## Cs2LiAgCl4 (space group P4mm)
PBEsol results
remark: doubtful: the cell and its end members may not have kept one structure
energy of mixing from CsAgCl2 and CsLiCl2 in the P4/nmm structure: 3.687 meV/atom